Simulation summary

When orthorhombic AlHf3N in Cmcm, orthorhombic is calculated with DFT-r2SCAN, the L* is 75, the CIELAB a* (+ red, − green) is 0.00, the CIE b* is 3 and the chroma (C*_ab) is 3. We ran DFT-r2SCAN on rhombohedral RhPb2NaO6 in R3, rhombohedral and found that its L* is 57, its CIELAB a* (+ red, − green) is 0.00, its CIE b* is 9 and its chroma (C*_ab) is 9. We ran DFT-r2SCAN on orthorhombic Ir3Lu2Si5 in Ibam, orthorhombic and found that its L* is 69, its CIELAB a* (+ red, − green) is 5, its CIE b* is 1 and its chroma (C*_ab) is 5. When orthorhombic Pt3NbTa2 in Pmma, orthorhombic is calculated with DFT-r2SCAN, the L* is 83, the CIELAB a* (+ red, − green) is -1, the CIE b* is 6 and the chroma (C*_ab) is 6. We ran DFT-r2SCAN on tetragonal Al9HfLi2 in P4/mmm, tetragonal and found that its L* is 87, its CIELAB a* (+ red, − green) is -1, its CIE b* is -1 and its chroma (C*_ab) is 1. When Eu5In2Sb6 in Pbam is calculated with r²SCAN+rVV10, the L* is 69, the CIELAB a* (+ red, − green) is -1, the CIE b* is -5 and the chroma (C*_ab) is 5. We ran r²SCAN+rVV10 on orthorhombic SnGaTlSe3 in Cmcm, orthorhombic and found that its L* is 69, its CIELAB a* (+ red, − green) is -2, its CIE b* is 0.00 and its chroma (C*_ab) is 2. When La4BiNS2 in Cmcm is calculated with r²SCAN+rVV10, the L* is 60, the CIELAB a* (+ red, − green) is -2, the CIE b* is -5 and the chroma (C*_ab) is 5. When SrCuGa3 in Cmcm is calculated with DFT-r2SCAN, the L* is 80, the CIELAB a* (+ red, − green) is 3, the CIE b* is 7 and the chroma (C*_ab) is 7. When orthorhombic Zn8La2Ca in Immm, orthorhombic is calculated with DFT-r2SCAN, the L* is 83, the CIELAB a* (+ red, − green) is -2, the CIE b* is 3 and the chroma (C*_ab) is 4. When SrScBi2 in R-3m is calculated with r²SCAN+rVV10, the L* is 66, the CIELAB a* (+ red, − green) is 2, the CIE b* is 3 and the chroma (C*_ab) is 4. When orthorhombic Au4Sr3Ge4 in Immm, orthorhombic is calculated with DFT-r2SCAN, the L* is 75, the CIELAB a* (+ red, − green) is -4, the CIE b* is 7 and the chroma (C*_ab) is 9.